Simulation summary

Task: estimate the r2SCAN+rVV10 result for a full inhibitor layer of FC6H4NH2 (bound by FC6H4NH2 + OH* → C6H5NF* + H2O) on a-HfO2 slab with 6.7 surface OH per nm² (1.19 nm² surface unit cell, packing density 3.3 molecules/nm²) (remark: one patch of a glass that a learned potential made).
Answer: highest occupied level of the slab relative to vacuum -5.16 eV and lowest unoccupied state of the slab, referenced to vacuum -2.65 eV